Sr2MgAl3 in Cm | HSE06 | density of states N(E) averaged over approximately EF ± 0.2 eV 0.373 states/eV per atom
V7Fe in I4/mmm | PBEsol | density of states N(E) averaged over approximately EF ± 0.2 eV 1.085 states/eV per atom | Hill-averaged shear modulus GH 55.44 GPa | polycrystalline Young's modulus (Hill) 153.0 GPa | second-order elastic constant C11 281.5 GPa | second-order elastic constant C12 205.2 GPa | second-order elastic constant C13 151.0 GPa